DFT results

crystal, space group, system, functional, remark, result
BiNaSSe, "I4₁md, tetragonal", -, TPSS, "doubtful: the k-points may have missed a band edge, or a crossing of bands", theoretical band gap Eg 0.84 eV
GaIn₅Sb₆, "C2/m, monoclinic", -, LDA, doubtful: it includes the strain energy of another functional's geometry, formation enthalpy 0.01 eV/atom
Hf₃PbBa₂O₉, "P4/mmm, tetragonal", -, LAK, -, theoretical lowest direct band-gap energy E_dir 4.041 eV
NiFeMn₂, "P4/mmm, tetragonal", -2.25% (100) biaxial strain, MACE-MPA-0 (machine-learned potential), -, V/N 12.0 A^3/atom
gallium chloride, -, two-dimensional (2D) nanosheet, r²SCAN, -, theoretical band gap Eg 4.55 eV
AlGaPSb, "Pmm2, orthorhombic", -, PBE, -, theoretical band gap Eg 0.23 eV
ZnLi, "P4/mmm, tetragonal", -, PBEsol, doubtful, average nearest-neighbour interatomic distance 2.642 Å
ordered SnS₀.₅Se₀.₅, -, two-dimensional (2D) nanosheet, MACE-MPA-0 (machine-learned potential), -, average in-plane Young's modulus of the sheet 25.78 N/m
Zn₂PH, "P6̄m2, hexagonal", constrained to the Zn₂PF lattice, r²SCAN, -, electronic density of states near the Fermi level (within about 0.2 eV) 0.023 states/eV per atom
PdLi₂Se₂, "Immm, orthorhombic", -, r2SCAN0, -, theoretical lowest direct band-gap energy E_dir 2.887 eV
Zn₂Li, "P6₃/mmc, hexagonal", -, PBE, -, volumetric mass density 4.759 g/cm^3; average nearest-neighbour interatomic distance 2.681 Å; a 5.156 Å; cell length c 8.347 Å; average distance from the Li site to its 16 nearest neighbors 3.044 Å
Ba2ZrTiO6, P4/mmm, -, PET-OMat-S (machine-learned potential), -, V/N 14.2 A^3/atom
Sc2GaN3, I4/mmm, -, PBEsol, -, frequency of the lowest Γ-point optical mode (negative values denote imaginary frequencies) 55.59 cm^-1
Pb3Si3N8, R3, on the lattice of Ge3Si3N8, vdW-DF-cx, -, directional harmonic mean hole mass ⟨1/mh*⟩⁻¹ 1.154 m0
Ni6Ge2P, P-62m, -, PBEsol, -, a 6.099 Å; cell length c 3.173 Å; volumetric mass density 8.581 g/cm^3; average nearest-neighbour interatomic distance 2.280 Å; shortest P nearest-neighbour distance 2.209 Å; longest P bond length in the first coordination shell 2.346 Å
ZnNi₂Nb, "P4/mmm, tetragonal", -, PBEsol, -, volumetric mass density 9.048 g/cm^3; average nearest-neighbour interatomic distance 2.528 Å; a 2.730 Å; cell length c 6.786 Å; average distance from the Zn site to its 14 nearest neighbors 2.684 Å
HfSTe, "R3m, rhombohedral", -, LDA, doubtful: it includes the strain energy of another functional's geometry, formation enthalpy -1.09 eV/atom
InY₂N₃, "P3̄m1, trigonal", -, PBE, -, bulk modulus 157 GPa
Zr2C, R-3m, on the lattice of Ti2C, PBEsol, -, frequency of the lowest Γ-point optical mode (negative values denote imaginary frequencies) 219.8 cm^-1
VTaHfSi₆, "P2, monoclinic", -, MACE-MPA-0 (machine-learned potential), -, bulk modulus 189 GPa
CrCu₂MgF₇, "Imma, orthorhombic", -, PBE+U, -, V/N 13.1 A^3/atom
HfSiC₂, "P6₃mc, hexagonal", -, PBE, -, single-crystal elastic constant C13 92.36 GPa; single-crystal elastic constant C33 357.9 GPa; single-crystal elastic constant C44 9.38 GPa; ν_VRH 0.397
W₂Ta, "I4/mmm, tetragonal", -, PBEsol, -, V/N 16.2 A^3/atom
CoNiBe₂, "Fm3̄m, cubic", -, PBEsol, -, frequency of the lowest Γ-point optical mode (negative values denote imaginary frequencies) 289.2 cm^-1